Simulation summary

Compound	Space group	Case	Method	Remark	Result
rhombohedral AuCa2B	No. 160	-	GGA-PBEsol	doubtful	resistivity times mean free path, ρλ (along c) 31.17 10⁻¹⁶ Ω m²
Ti3SnO8	Immm	-	r²SCAN	-	volume 10.8 Å³/atom
cubic GaV3	No. 223	lattice fixed to that of Nb3Ga	HISS	-	net magnetic moment 1.48 μB/atom
tetragonal AlLiSe2	No. 115	-	r2SCAN+rVV10	-	formation energy -1.08 eV/atom
orthorhombic SbO2At	No. 63	+1% equibiaxial strain in (001)	HSE06+D3(BJ)	doubtful	density of states within about 0.2 eV of the Fermi level 0.170 states/eV per atom
tetragonal Rh3Ti2Y	No. 123	lattice fixed to that of YHf2Rh3	r²SCAN	-	mean distance to the nearest neighbour 2.772 Å; mean distance from the Ti site to its 8 nearest neighbours 2.728 Å
tetragonal Ni2RhTi	No. 139	lattice fixed to that of TiRhCu2	SCAN+rVV10	-	calculated band gap 0.00 eV
Cu3Rh2Pt	P3m1	on the lattice of Ru3Rh2Pt	LDA	-	density of states within about 0.2 eV of the Fermi level 1.218 states/eV per atom; largest spin moment on one atom 0.000 μB
Na3Ti2CoO6	C2/m	-	SevenNet-0 (machine-learned potential)	-	transverse speed of sound in a polycrystal 3.323 km/s; elastic Debye temperature 499.8 K
trigonal AlRh2Si2	No. 164	-	r²SCAN	-	volume 14.4 Å³/atom
rhombohedral ZrLuPSe	No. 160	-	LDA	-	volume 19.5 Å³/atom
Y2Pt2Te	P-6m2	-	GGA-PBEsol	-	calculated band gap 0.00 eV